{"formula": "NiMoZr4", "sg": "F-43m", "xc": "r²SCAN", "N(EF) [per eV per atom]": 0.80}